Calculated properties

Si(110), with one H on each top Si atom, reaction Si2H6 → SiH2(SiH3)* + H* (opening one of the surface's Si-Si bonds), 1.25 nm² cell, gas at 10 Pa | transition-state theory on ωB97M-V//r2SCAN+rVV10 (remark: r2SCAN+rVV10 missed its lab check on sticking probabilities; the product can fall back, so it assumes a further step that takes 1 s; with estimated vibrations) | log₁₀ of the net reaction rate per surface site (s⁻¹) at 150 °C, side reactions ignored -30.0 | log₁₀ of the net reaction rate per surface site (s⁻¹) at 250 °C, side reactions ignored -24.0 | log₁₀ of the net reaction rate per surface site (s⁻¹) at 350 °C, side reactions ignored -20.0 | log₁₀ of the net reaction rate per surface site (s⁻¹) at 450 °C, side reactions ignored -17.4
gas-phase dissociation ZnCl(hmds) → ZnCl + hmds, hmds: bis(trimethylsilyl)amido | PBE0-D3(BJ)//ωB97X-D3(BJ) (remark: not checked against measurements) | bond strength (BDE, 0 K) 3.79 eV
low-density amorphous structure of InGaZnO4 at 5.24 grams per cubic centimetre, In atom (bonded to 5 O and 1 H; to 5 O without the defect; 2.12 Å from the defect) at interstitial H (charge -1; as H on metal; nearest metals In at 1.9 Å, In at 2.1 Å, Ga at 3.1 Å, Zn at 3.3 Å and Zn at 3.5 Å) | LAK on r2SCAN geometries (remark: such values missed their lab check, which had only other elements; a learned potential made the glass; usually not the lowest form at this charge) | ¹¹⁵In quadrupolar coupling constant C_Q -119 MHz
reaction Co(acac)* → Co* + acac* on Si-terminated CoSi2(111), acac: acetylacetonate | RPBE//rev-vdW-DF2 (remark: this method puts whole depositions too far uphill) | surface reaction energy ΔE, each adsorbate in its own cell -0.18 eV
the gas-phase dissociative electron attachment e⁻ + Mo(CO)5(N2) → Mo(CO)5⁻ + N2 | PBE0-D3(BJ)//ωB97X-D3(BJ) (remark: not checked against measurements) | thermodynamic threshold energy at 0 K -1.13 eV
corundum (Al2O3), interstitial iron atom (Fe_i), charge -1, spin 1/2, about C1 symmetry, nucleus: Al with 4 O at 1.78 to 2.20 Å and 1 Fe at 2.14 Å, 2.14 Å from the atom with the most spin | PBEsol on HSE06 geometries (remark: this charge is never the stable one) | e²qQ/h of ²⁷Al -17.3 MHz | spin density integrated over the atom's Voronoi cell -0.030 electrons
SiO2 on the (001) surface of relaxed Si0.5Ge0.5, Ge atom (bonded to 2 Si at 2.39 to 2.46 Å and 1 Ge at 2.53 Å; 0.0 Å from the defect's centre; 0.3 Å into the Si0.5Ge0.5 from the interface) at a Ge dangling bond (backed by two Si and one Ge) (charge -1; 0.3 Å into the Si0.5Ge0.5 from the interface) in a stack | PBEsol ΔSCF on HSE06 geometries (remark: atoms' shifts narrowly missed their lab check; one small model of the interface; the alloy is an ordered stand-in) | Ge 2p CLS vs. the mean BE in the defect-free Si0.5Ge0.5 interior -1.10 eV | Ge 2p core-level shift in the initial-state approximation, relative to the average for atoms inside the Si0.5Ge0.5 in the absence of the defect -1.28 eV | Ge 2p final-state shift vs. the average peak position in the interior of the pristine Si0.5Ge0.5 0.18 eV
zinc blende Al0.83Sc0.17N with Ga on 16.7% of the cation sites, stress-free, one quasi-random Al32Sc8Ga8N48 cell | PBEsol | lattice parameter a 4.475 Å
the reaction Sc(Cp)* → Sc* + (Cp)* on Al/Sc-terminated Al3Sc(111) | RPBE//rev-vdW-DF2 (remark: a much lower path may exist; DFT didn't follow the whole path) | activation energy from the adsorbed reactant 2.16 eV
gas-phase complex of MoO2Br2 with SiH3OH prior to their reaction to form MoO(OSiH3)(OH)Br2, singlet; second reactant: a molecular model of a lone silanol, in its smallest model; surface modeled: silica | ωB97X-D3(BJ) | entropy relative to the separated reactants at 298 K and 1 bar -156.0 J/(mol K) | Hirshfeld fragment charge (first reactant) -0.09 e
an extra Co atom in amorphous HfO2, Fermi level at mid-gap | HSE06 on r2SCAN geometries (remark: not checked against measurements; a learned potential made the glass) | minimum-energy charge state q 2 e
amorphous form of In2O3, O atom (bonded to 4 In; 3.33 Å from the defect) at an O vacancy (charge 0; the missing O was bonded to 4 In; nearest metals In at 1.6 Å, In at 2.1 Å, In at 2.1 Å and In at 2.7 Å) | HSE06 on r2SCAN geometries (remark: such values missed their lab check; a learned potential made the glass; it may ionize in a larger cell) | ¹⁷O quadrupole coupling C_Q (eQV_zz/h) 1.93 MHz
amorphous form of Ga2O3, O atom (neighbours Ga at 1.85 Å (which has 4 O), Ga at 1.88 Å (4 O), Ga at 1.92 Å (4 O); 2.38 Å from the defect) at an O vacancy (charge +2; the missing O was bonded to 3 Ga; nearest metals Ga at 2.4 Å, Ga at 2.4 Å, Ga at 3.0 Å, Ga at 3.2 Å and Ga at 3.5 Å) | r2SCAN with a full core hole (remark: such values missed their lab check; a learned potential made the glass; includes a lasting rearrangement of the glass) | shift in the O K-edge absorption threshold with respect to the same atom without the defect -0.01 eV | O K-edge absorption centroid shift relative to the same atom without the defect -0.50 eV
Zr2Sb (space group I4/mmm, no. 139), r²SCAN geometry | HSE06 | vF (Fermi-surface average) 5.58 ×10⁵ m/s
Ni(PF3)4 adsorbed on Ni/Si-terminated NiSi(111) precovered with 2.6 H per nm², 1.54 nm² cell | optB88-vdW//rev-vdW-DF2 (remark: the same calculation in rev-vdW-DF2 missed its lab check on clean surfaces) | energy of adsorption (negative = exothermic) -0.73 eV | change in adsorbate binding energy from the clean surface (positive = weakened, negative = strengthened) 0.00 eV
one P dopant at a first-layer Ru lattice site of the Ru(10-10) slab | BEEF-vdW on rescaled rev-vdW-DF2 geometries (remark: the same calculation in rev-vdW-DF2 missed its lab check on pure metals) | reaction energy of P-for-Ru substitution by PH3 gas, with 3/2 H2(g) and solid Ru as by-products -2.11 eV | E_segr from a like site at 4.6 Å depth to this site (negative if exothermic) -2.51 eV